Formula & Space group & System & Theory & Result \\
\hline
NaLuO2 & #141 & Li_Na, site fraction 1/8 & GGA-PBE & lattice parameter a 4.506 Å; c 10.06 Å; average nearest-neighbor distance at the 4-coordinate dopant site 2.192 Å; relative change in volume per atom -1.024 % \\
ThOs2Si2 & #139 & (100) slab, 6.3 Å thin film & r2SCAN meta-GGA & density of states N(E) averaged over approximately EF ± 0.2 eV 0.808 states/eV per atom \\
HfTi3O8 & Immm & Bi substituting for Ti (site 2 of 2), 1 in 9 & GGA-PBEsol & ΔE_sub 7.1 eV \\
SbGaSe2Te & #160 & atomically thin sheet, 3-layer & PBE+D4 & Fermi-level density of states 0.136 states/eV per atom \\